## exit-channel complex of the gas-phase PtHF5 + AlH3 → PtH2F4 + AlH2F ligand exchange, triplet
ωB97X-D3(BJ) results
F···Al separation in the additional bonding contact between the reactants: 1.74 Å
F···H separation in the shorter of the additional bonds joining the reactants: 1.04 Å
F–H Mayer bond order (shorter extra bond linking the reactants): 0.67
F···H separation in the longer of the additional bonds joining the reactants: 1.30 Å
Mayer BO (F-H, longer additional reactant–reactant bond): 0.30
q_Hirshfeld (first reactant fragment): -0.56 e